Calculated properties

HSE06 hybrid DFT predicts that La2SiO4(CN2) (P21/c, no. 14) has a calculated least direct gap of 5.63 eV.